Computed values

crystal & space group & case & theory & remark & isotropic component of the ¹⁷⁷Hf hyperfine tensor [MHz] & axial part (A∥ − A$_{iso}$)/2 of the ¹⁷⁷Hf hyperfine tensor [MHz] \\
\hline
monoclinic HfO$_2$ & - & $\mathrm{In_{Hf}}$–$\mathrm{Zr_{Hf}}$ pair, charge 0, spin 1/2, about C1 symmetry, nucleus: Hf with 7 O at 2.07 to 2.18 Å, 2.07 Å from the atom with the most spin & HSE06 & the isotropic part lacks core polarization & -22.2 & 0.74 \\
ordered Hf$_{0.5}$Zr$_{0.5}$O$_2$ & Pc, monoclinic & $\mathrm{Si_{Hf}}$–$\mathrm{Sr_{Hf}}$ pair, polar orthorhombic phase, Hf and Zr in alternate (001) planes, charge -1, spin 1/2, about C1 symmetry, nucleus: Hf with 7 O at 2.07 to 2.21 Å, 2.14 Å from the atom with the most spin & HSE06 & this charge is never the stable one; the isotropic part lacks core polarization & -13.5 & -0.50 \\
HfSiO4 & I41/amd & Ti on Hf's site next to a vacancy of Si, charge -1, spin 1/2, about C2v symmetry, nucleus: Hf with 8 O at 2.12 to 2.18 Å, 2.14 Å from the atom with the most spin & DD-PBE0 on HSE06 geometries & the isotropic part lacks core polarization & -9.24 & 0.42 \\
low quartz (SiO$_2$) & - & $\mathrm{Al_{Si}}$–$\mathrm{Hf_{Si}}$ pair, charge 0, spin 1/2, about C1 symmetry, nucleus: Hf with 4 O at 1.90 to 2.01 Å, part of the defect, 2.01 Å from the atom with the most spin & DD-PBE0 on HSE06 geometries & HSE06, which gave the structure, may spread the hole too far; the isotropic part lacks core polarization & -23.9 & 5.41 \\
beta-Si$_3$N$_4$ & P6$_3$/m, hexagonal & $\mathrm{Ge_{Si}}$–$\mathrm{Hf_{Si}}$ pair, charge -1, spin 1/2, about C1 symmetry, nucleus: Hf with 5 N at 2.00 to 2.66 Å, part of the defect and with the most spin & DD-PBE0 on HSE06 geometries & hardly checked against measurements for such a metal; this charge is never the stable one; the orbital term is left out, and may be large; the isotropic part lacks core polarization & 37.3 & 16.2 \\
alpha-quartz GeO$_2$ & - & $\mathrm{Hf_{Ge}}$–$\mathrm{H_{i}}$ pair, charge 0, spin 1/2, about C1 symmetry, nucleus: Hf with 4 O at 1.91 to 2.02 Å, part of the defect, 3.07 Å from the atom with the most spin & DD-PBE0 on HSE06 geometries & this charge is never the stable one; the isotropic part lacks core polarization & 52.6 & 5.70 \\